{"compound": "amorphous SiO2 with 4.1 OH per 100 Å² of surface", "system": "reaction O-H* + Hf(MeCp)2Me(OMe) → O-Hf(MeCp)2Me* + MeOH (Hf(MeCp)2Me(OMe) = methoxo(methyl)bis(methylcyclopentadienyl)hafnium) at a full inhibitor layer of trimethoxy(propyl)silane (bound by Si(nPr)(OMe)3 + H* → SiC5H13O2* + CH4O; 2.8 per nm²), less one molecule per cell,, 1.45 nm² supercell, gas pressure 10 Pa", "method": "transition-state theory on optB88-vdW//r²SCAN+rVV10", "remark": "not checked against measurements; a spectator ligand has slipped on or left its metal; one patch of a glass that a learned potential made; the slab has a lower form; with estimated vibrations", "log₁₀ of the net reaction rate per surface site (s⁻¹) at 150 °C, side reactions ignored": -1.5, "log₁₀ of the net reaction rate per surface site (s⁻¹) at 250 °C, side reactions ignored": -2.1, "log₁₀ of the net reaction rate per surface site (s⁻¹) at 350 °C, side reactions ignored": -2.5}
{"compound": "amorphous HfO2 with 6.7 OH per nm²", "system": "reaction O-H* + HfCp(NMe2)3 → O-Hf(C5H5)(NMe2)2* + HNMe2 (HfCp(NMe2)3 = (cyclopentadienyl)tris(dimethylamido)hafnium) at a full inhibitor layer of ethanethiol (bound by EtSH + OH* → C2H5S* + H2O; 3.3 per nm²), less one molecule per cell,, 1.19 nm² cell, gas at 10 Pa", "method": "transition-state theory on rev-vdW-DF2//r²SCAN+rVV10", "remark": "not checked against measurements; a lower path may exist; a spectator ligand has slipped on or left its metal; one patch of a glass that a learned potential made; with estimated vibrations", "log₁₀ of the net reaction rate per surface site (s⁻¹) at 150 °C, side reactions ignored": -12.4, "log₁₀ of the net reaction rate per surface site (s⁻¹) at 250 °C, side reactions ignored": -11.4, "log₁₀ of the net reaction rate per surface site (s⁻¹) at 350 °C, side reactions ignored": -10.7}
{"compound": "bare Ru(0001)", "system": "reaction [C2H3O2]* + Ru(chd)(CO)3 → [C2H3O2]Ru(chd)(CO)2* + CO (Ru(chd)(CO)3 = tricarbonyl(1,3-cyclohexadiene)ruthenium) at a full inhibitor layer of acetic acid (bound by AcOH → C2H3O2* + ½ H2; 7.6 per nm²), less one molecule per cell,, 1.57 nm² cell, gas at 10 Pa", "method": "transition-state theory on optB88-vdW//r²SCAN+rVV10", "remark": "not checked against measurements; from a constrained structure, not a true saddle; with estimated vibrations", "log₁₀ of the net reaction rate per surface site (s⁻¹) at 150 °C, side reactions ignored": -24.0, "log₁₀ of the net reaction rate per surface site (s⁻¹) at 250 °C, side reactions ignored": -20.2, "log₁₀ of the net reaction rate per surface site (s⁻¹) at 350 °C, side reactions ignored": -17.5}
{"compound": "non-crystalline Si3N4 with 4.3 surface NH2 and 4.3 surface NH per square nanometer", "system": "reaction [C2H4S2]H* + HfCl4 → [C2H4S2]HfCl3* + HCl at a full inhibitor layer of 1,2-ethanedithiol (bound by ethanedithiol + NH2* → C2H5S2* + NH3; 3.4 per nm²), less one molecule per cell,, 1.16 nm² supercell, gas pressure 10 Pa", "method": "transition-state theory on optB88-vdW//r²SCAN+rVV10", "remark": "not checked against measurements; a lower path may exist; its edge-sharing tetrahedra may be unusually reactive; one patch of a glass that a learned potential made; the reference layer relaxed to a lower form; the slab has a lower form; with estimated vibrations", "log₁₀ of the net reaction rate per surface site (s⁻¹) at 150 °C, side reactions ignored": -3.2, "log₁₀ of the net reaction rate per surface site (s⁻¹) at 250 °C, side reactions ignored": -1.9, "log₁₀ of the net reaction rate per surface site (s⁻¹) at 350 °C, side reactions ignored": -1.7}